First-principles data

DFT-PBE run on HfSiCSn in Pmm2, #25 finished: lowest optical-branch frequency at the BZ center (negative for an imaginary mode) = 58.28 cm^-1
SevenNet-0 (machine-learned potential) run on Li6CdCl8 in Fm-3m, #225 finished: lowest optical-branch frequency at the BZ center (negative for an imaginary mode) = 76.87 cm^-1